DFT results

Within RPBE on r2SCAN+rVV10 geometries, free-standing monolayer 1H-MoS2 with three empty S columns encircling one ring and one adsorbed Ta atom (remark: the same calculation in r2SCAN+rVV10 missed its lab check; at its deepest site the atom has taken the place of one Mo, which it pushed off) is found to have an E_sheet + E_free atom − E_sheet+atom at the most stable site of 7.29 eV and an energy at the most stable site relative to an adatom on the pristine sheet of -4.98 eV.